crystal & space group & system & method & remark & surface energy [J/m2] \\
\hline
wolframite-type magnesium molybdate(010) surface & - & - & r2SCAN & - & 0.58 \\
Li8Cr3Si6F6 & I4/mmm & (102) surface & r2SCAN & perhaps lowered by a distortion & 1.32 \\
TlSr$_2$(11$\bar{2}$0) surface & P$\bar{6}$2m, hexagonal & - & r2SCAN & - & 0.47 \\
LiCr(TeO3)2 & P21 & (10-1) surface & r²SCAN+U & - & 0.86 \\